First-principles data

trigonal IrNi₃Si₂ in P-3m1, No. 164; PET-OMat-S (machine-learned potential); Voigt–Reuss–Hill shear modulus: 63.86 GPa; VRH Young's modulus: 175.2 GPa; elastic constant C11: 355.3 GPa; elastic constant C12: 214.9 GPa; elastic constant C13: 144.5 GPa; elastic constant C33: 341.7 GPa
Au2AgIn2 in P3m1; PBE+D3(BJ); cell volume per atom: 20.2 A^3/atom
LaCo2BO6 in R32; DFT (PBE) (remark: doubtful); lattice parameter c: 14.41 Å
MnBi2Se2Te2 in R3m, +1% biaxial strain in the (0001) plane; DFT-LDA; magnetization M: 0.71 μB per atom
orthorhombic ordered Ba₀.₅Sr₀.₅TiO₃ in Amm2, No. 38, uniaxially strained by +1.5% along [001], zero transverse strain; DFT-LDA; electron effective mass: 0.62 m₀
trigonal ordered GaP₀.₅As₀.₅ in P3m1, No. 156, -3% (10-10) biaxial strain, out-of-plane dimension fixed; DFT (PBEsol) (remark: without LO-TO splitting); highest phonon wavenumber at q = 0 (without LO–TO splitting): 382 cm-1
trigonal CoNiCu₂ in P3m1, No. 156, biaxially strained by -1% in the (0001) plane; DFT-LDA; electronic DOS in a window of about ±0.2 eV centered on the Fermi energy: 0.928 states/eV per atom; mean Fermi velocity ⟨v_F⟩: 3.164 10⁵ m/s; spin polarization near the Fermi level: -63.70 %; largest atomic spin magnetic moment: 1.679 μ_B
trigonal ordered ZnS₀.₅Se₀.₅ in P3m1, No. 156; PBE+D3(BJ); cell volume per atom: 21.2 A^3/atom